DFT results

Calculations on bcc Fe (Im-3m) with optB88-vdW yield a net moment of 2.13 μB/atom. Experiment gives Fe (Im-3m) a saturation moment per atom of 2.2 μB (bcc).